Calculated properties

GW (G0W0@r2SCAN) predicts that K4V2O7 (space group C2/m) has a calculated energy gap of 6.13 eV. r2SCAN + spin-orbit coupling gives MgFe2P2 (space group I4/mmm) a Fe orbital moment for magnetization along [1 −1 0] of 0.035 μ_B and a local orbital moment on Fe for spin quantisation along the c axis of 0.015 μ_B. r2SCAN+rVV10 predicts that Ba5Bi3 (space group P63/mcm) has a spacing between the uppermost valence band and the next one of like spin of 0.01 eV. HSE06 + spin-orbit coupling predicts that Cu2S (space group P43212) has a σa/τ (undoped, 900 K) of 0.00027 ×10¹⁸ per Ω m s and a c-axis electrical conductivity per relaxation time σ/τ of the undoped material at 900 K of 0.00027 ×10¹⁸ per Ω m s. r2SCAN predicts that silver iridium fluoride (Ag2IrF6) (space group C2/m) has an absolute energy difference between the majority- and minority-spin VBMs of 0.26 eV. r2SCAN predicts that a Sr–Cl defect pair (Sr_Zr–Cl_O) in baddeleyite (zirconia) (remark: Cl_O–Sr_Zr(+1) is lower with its parts further apart) has a transition level (+3/+1) above Ev of 0.09 eV and a transition level (+1/−1) above Ev of 0.30 eV. r2SCAN+rVV10 with HSE06 band edges gives a Mo(110)/Bi2Sn2O7(110) Schottky contact (remark: this method failed a lab check: a barrier's change between two metals on one substrate) an n-SBH of 0.30 eV. r2SCAN with HSE06 band edges gives La incorporated on the Ba sublattice in barium digermanate (BaGe2O5) (space group Cmce) (under the most favorable growth conditions for the defect) a defect formation energy at the valence band maximum (q = +1) of -2.24 eV, a defect formation energy at the valence band maximum (q = 0) of 1.64 eV and a defect formation energy at the valence band maximum (q = -1) of 6.31 eV. r2SCAN gives the 197Au Mössbauer spectrum of Pd-Au-Zn compound PdAu2Zn4 (space group Cmmm) an Au Mössbauer ΔEQ of 1.19 mm/s, a principal component of the electric field gradient at the gold site of 11.1 ×10²¹ V/m² and an asymmetry parameter η of the Au EFG tensor of 0.19. r2SCAN with HSE06 band edges gives interstitial O in WO3 (space group P-421m) (remark: The perfect crystal gains by a distortion that a defect or a carrier set off in another calculation, so it is probably unstable at 0 K, and these numbers are for the undistorted form) an unpaired electron number in the q = +2 state of 2, an unpaired electron number in the q = +1 state of 1, an unpaired electron number in the q = 0 state of 0.00 and an unpaired electron number in the q = -2 state of 0.00. r2SCAN gives the Mg-Au-Zn compound MgAu6Zn8 (space group R-3) a principal component of the electric field gradient at the gold site of -10.2 ×10²¹ V/m² and an asymmetry parameter η of the Au EFG tensor of 0.33. r2SCAN gives LaY2Pt2AgIn3 (space group Amm2) a principal component of the electric field gradient at the platinum site of 41.7 ×10²¹ V/m² and an asymmetry parameter η of the Pt EFG tensor of 0.08. r2SCAN gives lithium cyanamide (Li2CN2) (space group I4/mmm) (absolute temperature 600 K) a lattice thermal conductivity along the a axis within a single 100 nm grain of 8.5 W/mK, a lattice thermal conductivity along the b axis within a single 100 nm grain of 8.5 W/mK and an intragrain lattice thermal conductivity along c for a grain size of 100 nm of 6.4 W/mK. r2SCAN gives NbV2Se4 (space group C2/m) (remark: With all its spins parallel, the crystal lies 76 meV per spin above this order in r2SCAN, which is far more than in the model. So its spins don't follow the model, and none of these values can be relied on) a Curie–Weiss temperature of 3.0 K. HSE06 gives a P–P defect pair (P_C–P_C) in diamond (carbon) a binding energy Eb (Fermi energy at the valence band edge, energy released on pairing) of -2.71 eV and a binding energy Eb (Fermi energy at mid-gap, energy released on pairing) of -2.71 eV. r2SCAN gives the 197Au Mössbauer spectrum of Au2B2Se3S (space group C2) an Au Mössbauer ΔEQ of 2.36 mm/s, a principal component of the electric field gradient at the gold site of 21.4 ×10²¹ V/m² and an asymmetry parameter η of the Au EFG tensor of 0.49. r2SCAN+rVV10 gives AsTeCl (space group P3m1) an rms vibrational amplitude of arsenic in the c direction at 298 K of 0.130 Å, a 298 K rms displacement ⟨u_⊥c²⟩^(1/2) of arsenic atoms of 0.105 Å, an rms vibrational amplitude of tellurium in the c direction at 298 K of 0.114 Å, a 298 K rms displacement ⟨u_⊥c²⟩^(1/2) of tellurium atoms of 0.100 Å, an rms vibrational amplitude of chlorine in the c direction at 298 K of 0.124 Å and a 298 K rms displacement ⟨u_⊥c²⟩^(1/2) of chlorine atoms of 0.148 Å. r2SCAN gives the Mg-Rh-Pt-Sn compound MgRhPtSn (space group I-4m2) a principal component of the electric field gradient at the platinum site of 14.2 ×10²¹ V/m² and an asymmetry parameter η of the Pt EFG tensor of 0.00. HSE06 predicts that Li2V2SeS3 (space group P3m1) has a calculated energy gap of 1.07 eV. r2SCAN predicts that the 193Ir Mössbauer spectrum of rubidium iridium oxide (Rb4IrO4) (space group C2/m) has an Ir Mössbauer ΔEQ of 8.35 mm/s, a principal component of the electric field gradient at the iridium site of 54.1 ×10²¹ V/m² and an asymmetry parameter η of the Ir EFG tensor of 0.01. r2SCAN + spin-orbit coupling predicts that conduction-band electrons in tantalum nickel phosphide (TaNiP2) (space group Pnma) (remark: The undoped crystal's own electrons and holes change the coefficient by 10 μV/K or more up to 10²¹ per cm³ at 300 K, up to 10²¹ at 600 K and up to 10²¹ at 900 K, and the second set's often at heavier doping and lower temperature too. Those values, of which some even have their sign reversed, hang on the overlap, and on giving electrons and holes the same relaxation time. r2SCAN can close a real gap) has a Seebeck coefficient at room temperature and a carrier concentration of 1e+18 cm⁻³ of 9 uV/K, a Seebeck coefficient at room temperature and a carrier concentration of 1e+19 cm⁻³ of 9 uV/K and a Seebeck coefficient at room temperature and a carrier concentration of 1e+20 cm⁻³ of 10 uV/K. r2SCAN predicts that the La-Ir-Pd-Sn compound La3Ir2PdSn3 (space group P-62m) has an asymmetry parameter η of the La EFG tensor of 0.18, a principal component of the electric field gradient at the iridium site of 42.0 ×10²¹ V/m² and an asymmetry parameter η of the Ir EFG tensor of 0.00. r2SCAN predicts that PdPt3Au (space group C2/m) has an asymmetry parameter η of the Pd EFG tensor of 0.81, a principal component of the electric field gradient at the gold site of -5.47 ×10²¹ V/m² and an asymmetry parameter η of the Au EFG tensor of 0.14. r2SCAN+rVV10 predicts that potassium gold plutonium sulfide (KAuPuS3) (space group Cmcm) has a principal component of the electric field gradient at the gold site of -25.9 ×10²¹ V/m² and an asymmetry parameter η of the Au EFG tensor of 0.31.